DFT results

vacuum-separated Hf0.5Zr0.5O2 (110) slab containing 8 cation planes and constructed from the non-centrosymmetric orthorhombic structure (space group Pca2_1), polar c axis, alternating Hf and Zr planes, 1×2 supercell, clean surfaces
functional: r2SCAN+rVV10
remark: not checked against measurements; the k-mesh can miss a band edge
electron affinity (from the bulk band edge, mean of both faces): 1.57 eV

vacuum-separated HfO2 (101) slab containing 4 cation planes and constructed from the non-centrosymmetric orthorhombic structure (space group Pca2_1), polarization along c, per 36 Å² cell: 3 H2O on each side, 1 H⁺ removed from the positive side and added to the negative side
functional: r2SCAN+rVV10
remark: not checked against measurements; sensitive to the arrangement of H; the k-mesh can miss a band edge
electron affinity (from the bulk band edge, polarization's positive face): 1.89 eV
electron affinity (from the bulk band edge, polarization's negative face): 0.74 eV

vacuum-separated ZrO2 (001) slab containing 6 cation planes and constructed from the non-centrosymmetric orthorhombic structure (space group Pca2_1), c as the polar axis, negative surface decorated with H⁺ and positive surface with OH⁻, 1 of each per 1×2 cell of area 53 Å²
functional: HSE06 on r2SCAN+rVV10 geometries
remark: not checked against measurements; sensitive to the arrangement of H; the k-mesh can miss a band edge
electron affinity (from the bulk band edge, polarization's positive face): 3.55 eV
electron affinity (from the bulk band edge, polarization's negative face): 2.24 eV

freestanding anatase (I41/amd) TiO2 (112) slab with 10 cation layers, clean surface
functional: r2SCAN+rVV10
remark: not checked against measurements; the k-mesh can miss a band edge
electron affinity (from the bulk band edge, mean of both faces): 5.63 eV

free-standing α-Al2O3 in the corundum structure (R-3c, (01-12) slab, thickness = 8 cation layers), indexed with a = 4.8 Å, b = 4.8 Å, c = 13.0 Å, coverage of 1 NH3 per 24 Å² on each surface
functional: r2SCAN+rVV10
remark: not checked against measurements; the lowest empty level may be a vacuum state; sensitive to the arrangement of H; the k-mesh can miss a band edge
electron affinity (mean of both faces): 0.55 eV
calculated band gap (counting any surface states): 3.7 eV